The (113) surface of In2SnBi2 [C2/m] (ending in In (out of InBi) over Bi (out of InBi) and In) was studied in r2SCAN+rVV10, where its work function equals 4.1 eV.